Computed values

Calculations on F on O's site next to a vacancy of Al in α-Al2O3 (R-3c) (charge -1, spin 1/2, about C1 symmetry) with PBEsol on HSE06 geometries yield an integrated spin density summed over all Al sites of 0.00 electrons, an integrated spin density summed over all F sites of 0.00 electrons and an integrated spin density summed over all O sites of 1.00 electrons.

Calculations on Ru(C2H5)Cp(CO)2 adsorbed on Ru(0001) with rev-vdW-DF2 (remark: this method missed its lab check) yield a chemisorption or physisorption energy (negative if bound) of -2.81 eV and an E$_{form}$ using solid Ru and CH$_{4}$, H$_{2}$O and H$_{2}$ gases as references of 8.39 eV.

Calculations on a Zn atom (neighbours O at 1.93, 1.95, 1.97 and 2.05 Å; nearest metal Ga at 2.99 Å) in amorphous indium gallium zinc oxide with an atomic ratio of In:Ga:Zn = 1:2:1 (pristine, quenched model 3) with HSE06 ΔSCF on r²SCAN geometries (remark: not checked against measurements; a learned potential made the glass) yield a zinc 2p core-level binding energy minus its mean value in the film without defects of 0.01 eV.

With DFT-r2SCAN, we obtain for the point defect Pd$_{W}$ in tungsten (remark: the same calculation in PBEsol missed its lab check) a trace of the relaxation volume tensor of -0.6 Å³, a strain derivative of the formation energy under tensile biaxial strain in the (110) plane of 14 meV/% and a formation energy change per unit tensile strain under [100] uniaxial stress of 6 meV/%.